{"formula": "non-crystalline In-Zn oxide of metal composition In:Zn = 1:3", "case": "Zn atom (neighbours O at 1.90, 1.98 and 1.98 Å; H at 1.67 Å; nearest metal Zn at 2.82 Å; 1.67 Å from the defect) at an O vacancy holding one H (charge +1; as H on metal; the missing O was bonded to 1 In and 3 Zn; nearest metals Zn at 1.8 Å, In at 2.1 Å, Zn at 2.5 Å, Zn at 2.6 Å and Zn at 2.9 Å)", "xc": "DFT (r2SCAN)", "remark": "such values missed their lab check; a learned potential made the glass", "QCC C_Q for Zn-67 [MHz]": -14.1, "asymmetry parameter η of the electric field gradient tensor": 0.80}
{"formula": "adsorbate-free β-Ga₂O₃(010)", "case": "S atom (in SH; bonded to H, and to 2 Ga of the surface) of reacted H2S (split into SH (on Ga) and H (on O)), adsorbed at an areal density of 0.73/nm²", "xc": "PBEsol ΔSCF on r²SCAN+rVV10 geometries", "remark": "not checked against measurements; the surface is metastable, as it has a lower form; other products may be lower", "S 2p3/2 core-level shift with respect to S bound to 2 H atoms in gaseous H₂S [eV]": -1.22}
{"formula": "4H-CSi", "sg": "P6₃mc", "case": "Ru interstitial defect, 4H polytype, charge +1, spin 1/2, about Cs symmetry, nucleus: Ru with 6 Si at 2.14 to 2.63 Å and 6 C at 2.19 to 2.35 Å, part of the defect and with the most spin", "xc": "r²SCAN on HSE06 geometries", "remark": "transition-metal guests' couplings missed their lab check; the orbital term is left out, and may be large", "isotropic HFCC of ¹⁰¹Ru [MHz]": 69.3, "dipolar hyperfine coupling T of ruthenium-101 (A∥ = a_iso + 2T) [MHz]": -22.5}
{"formula": "reaction Co(iPr-amd)2* → Co(CH3CH(CH3)NC(CH3)NC(CH3)CH3)(iPr-amd)* + H* on Co/Si-terminated CoSi(100) precovered with 3.8 I per nm²", "case": "1.56 nm² cell, iPr-amd: N,N'-diisopropylacetamidinate", "xc": "RPBE//rev-vdW-DF2", "remark": "the program warned about an electronic state; the search may have missed a lower arrangement of the layer; any barrier to entering the layer is left out; may be bound too weakly, as this method favours another spin", "transition-state energy relative to the gas-phase reactant [eV]": 2.18}
{"formula": "Si2N2O", "sg": "Cmc21", "case": "Mn on Si's site, net spin 3 μB at charge 0 and 4 μB at charge -1", "xc": "DFT (r2SCAN)", "total mass-weighted distortion ΔQ (0/-1) [amu^½ Å]": 1.47, "largest atom displacement on changing charge state, 0/-1 [Å]": 0.14}
{"formula": "reaction Ni(dmap)2(g) + 3 Al(CH3)3(g) → NiAl(s) + 2 Al(dmap)(CH3)2(g) + 5 CH3(g)", "case": "dmap: 1-dimethylamino-2-propoxide", "xc": "RPBE//rev-vdW-DF2", "remark": "this method missed its lab check, putting depositions too far uphill", "reaction energy (electronic) [eV]": 3.30, "ΔG_rxn (200 °C, each gas at 1 bar) [eV]": 1.14, "ΔG_rxn (300 °C, each gas at 1 bar) [eV]": 0.77, "ΔG_rxn (400 °C, each gas at 1 bar) [eV]": 0.40}
{"formula": "amorphous oxide with a metal composition of In:Ga:Zn = 2:1:3", "case": "O atom (bonded to 1 In and 2 Zn; to 1 In and 3 Zn without the defect; 2.04 Å from the defect) at an O vacancy (charge +2; the missing O was bonded to 2 In and 2 Zn; nearest metals Zn at 2.1 Å, In at 2.3 Å, In at 2.3 Å, Zn at 2.4 Å and Zn at 3.5 Å)", "xc": "LAK on r²SCAN geometries", "remark": "such values missed their lab check; a learned potential made the glass", "C_Q (e²qQ/h) of ¹⁷O [MHz]": 1.88}
{"formula": "alpha-Al₂O₃", "case": "complex formed by Ga at the Al position and Ga at the Al position, charge +1, spin 1/2, about C1 symmetry, nucleus: Ga with 5 O at 1.84 to 2.04 Å, part of the defect, 2.39 Å from the atom with the most spin", "xc": "hybrid DFT (HSE06)", "e²qQ/h for ⁶⁹Ga [MHz]": 23.6, "η_Q": 0.20, "local spin population from Voronoi analysis [electrons]": 0.000, "net s-electron spin within the atom's projector augmented-wave sphere [electrons]": -0.003, "net p-electron spin within the atom's projector augmented-wave sphere [electrons]": -0.004, "atomic d spin population ρ_d (PAW sphere) [electrons]": 0.006}